Computed values

Compound  Symmetry  System  Method  Result
Ge4S2SeTe  Pm  neutral missing Se atom, supercell of 32 atoms  rVV10  mean outward shift of the defect site's first shell of neighbours -0.459 Å; largest shift of a host atom 0.740 Å
(11-20)-oriented Zn2STe surface  P3m1  6.1 Å thin film  vdW-DF2  surface energy 0.30 J/m2